formula & system & theory & remark & result \\
\hline
zinc-blende-type AlN alloyed with In at a cation fraction of 16.7% & fully relaxed Al40In8N48 supercell, one special quasi-random structure & GGA-PBEsol & the same calculation in HSE06 missed its lab check & calculated band gap (counting any defect levels) 2.63 eV \\
[Ru(NH2OH)(H2O)5]²⁺ + NH2OH ⇌ [Ru(NH2OH)2(H2O)4]²⁺ + H2O in water & ligand, in any protonation state: hydroxylamine & ωB97M-V/SMD//B3LYP-D4 with 12 explicit outer waters plus a DLPNO-CCSD(T) correction found without them & the same calculation in ωB97M-V/SMD missed its lab check; the method's mean absolute error on like measurements is 2.3 log units & log10 of the binding constant at 25 °C 8.0 \\